Computed values

According to HSE06 (relaxed in HSE06), interstitial N2 in a-InGaZnO4 (cooling rate 3 K/ps) (at a site beside a void where it rests at charge 0 as an N2 molecule, with N bonded to no metal, and N bonded to no metal, Fermi level at the conduction band minimum, against N2 gas) (remark: a learned potential made the glass; not checked against measurements; without dispersion; one site in one model) has an E^f (q = 0) of 1.66 eV. At the r2SCAN+rVV10//rev-vdW-DF2 level, CCHCC adsorbed on Ru(10-15) (remark: the same calculation in rev-vdW-DF2 missed its lab check) shows a ΔE_form (ref. CH4(g) and H2(g)) of 4.63 eV. At the optB88-vdW//rev-vdW-DF2 level, OSiO/Mo(110) (remark: the same calculation in rev-vdW-DF2 missed its lab check) shows a formation energy (gas-phase references: H2O, SiH4, H2) of -3.43 eV.